orthorhombic NbNi₂ (#71) ([001], [100] shear strain component = +3.6%) was studied in r2SCAN, where its DOS near EF (about ±0.2 eV) equals 0.701 states/eV per atom, its avg. Fermi velocity vF equals 3.968 10⁵ m/s, its energy difference ΔE with respect to the unstrained lattice equals 2.575 meV per atom and its shear stress equals 1.720 GPa.
Within r2SCAN, tetragonal Hf₅ScRh₄ (#123) is found to have a DOS near EF (about ±0.2 eV) of 0.902 states/eV per atom.
trigonal Co₂Ga₂Ge (#164) (ε_biax = +1% in the (0001) plane) was studied in N12, where its DOS near EF (about ±0.2 eV) equals 0.665 states/eV per atom, its energy difference ΔE with respect to the unstrained lattice equals 2.377 meV per atom and its avg. in-plane stress (+ = tension) equals 3.024 GPa.
Within BLYP, tetragonal Cu₈Ge (#139) is found to have a DOS near EF (about ±0.2 eV) of 0.271 states/eV per atom.
trigonal SrHg₅P₄ (#164) was studied in optB86b-vdW, where its DOS near EF (about ±0.2 eV) equals 0.267 states/eV per atom.
Within r2SCAN, monoclinic YAgAl (#12) is found to have a DOS near EF (about ±0.2 eV) of 0.503 states/eV per atom.
tetragonal NpCuAsO (#129) was studied in LDA, where its DOS near EF (about ±0.2 eV) equals 1.448 states/eV per atom, its DOS spin polarization near EF equals 94.46 % and its highest spin moment of any atom equals 3.211 μ_B.
Within rVV10, rhombohedral Y₃Se₄ (#166) is found to have a DOS near EF (about ±0.2 eV) of 0.286 states/eV per atom, a GH of 18.82 GPa, a VRH-averaged elastic modulus E of 48.65 GPa, a C11 of 87.16 GPa, a C12 of 25.66 GPa and a C13 of 21.52 GPa.
Within LDA, Ru2RhNi2Ga5 (R-3m) (-1% uniaxial strain along [0001]) is found to have a DOS near EF (about ±0.2 eV) of 0.407 states/eV per atom, an energy difference ΔE with respect to the unstrained lattice of 1.005 meV per atom and a tension-positive uniaxial stress of -2.519 GPa.
Within PBEsol, hexagonal NdZnAl (#189) is found to have a DOS near EF (about ±0.2 eV) of 1.805 states/eV per atom, a DOS spin polarization near EF of 69.62 % and a highest spin moment of any atom of 3.150 μ_B.
Within HSE06, trigonal Sr₂In₆Ga (#164) (remark: doubtful) is found to have a DOS near EF (about ±0.2 eV) of 0.347 states/eV per atom.
Sr4Sn3Si (Pmm2) (on the lattice of Sr4Ga3Si) was studied in LDA, where its DOS near EF (about ±0.2 eV) equals 0.454 states/eV per atom.
Within r2SCAN, NbIrCuAl5 (P3m1) is found to have a DOS near EF (about ±0.2 eV) of 0.442 states/eV per atom.
Ag5GaAs (P4/mmm) was studied in HSE06, where its DOS near EF (about ±0.2 eV) equals 0.261 states/eV per atom.
Within HSE06, tetragonal HfRu₂Cu (#123) is found to have a DOS near EF (about ±0.2 eV) of 0.623 states/eV per atom and an avg. Fermi velocity vF of 6.980 10⁵ m/s.
Within LDA, rhombohedral TiNbMo₂O₆ (#146) is found to have a DOS near EF (about ±0.2 eV) of 0.731 states/eV per atom, a DOS spin polarization near EF of -17.51 % and a highest spin moment of any atom of 0.689 μ_B.
Within MS0, Zr3S4Te2 (P3m1) (at 3 GPa) is found to have a DOS near EF (about ±0.2 eV) of 0.239 states/eV per atom.
Within PBEsol+SOC, hexagonal BaNi₂Ge (#194) is found to have a DOS near EF (about ±0.2 eV) of 0.812 states/eV per atom.
Within HSEsol, trigonal Pt₃SeS₃Te₂ (#156) is found to have a DOS near EF (about ±0.2 eV) of 0.125 states/eV per atom.
tetragonal CoPt₅Zn₄ (#123) (ε_biax = +1% in the (001) plane) was studied in PBEsol, where its DOS near EF (about ±0.2 eV) equals 0.453 states/eV per atom, its DOS spin polarization near EF equals -45.40 %, its highest spin moment of any atom equals 2.000 μ_B, its energy difference ΔE with respect to the unstrained lattice equals 1.958 meV per atom and its avg. in-plane stress (+ = tension) equals 2.182 GPa.
Within LDA, orthorhombic Pd₄Ag₂Au₃ (#71) is found to have a DOS near EF (about ±0.2 eV) of 0.528 states/eV per atom.
Within r²SCAN-L, monoclinic AgSnBi₂Te₄ (#10) is found to have a DOS near EF (about ±0.2 eV) of 0.635 states/eV per atom.
Within optPBE-vdW, monoclinic Mn₄CoGa (#12) (remark: doubtful) is found to have a DOS near EF (about ±0.2 eV) of 0.880 states/eV per atom, a DOS spin polarization near EF of -7.01 % and a highest spin moment of any atom of 2.040 μ_B.
tetragonal AgSb₂PSe₂ (#119) (lattice fixed to that of AgIn₂PSe₂) was studied in PBEsol, where its DOS near EF (about ±0.2 eV) equals 0.463 states/eV per atom.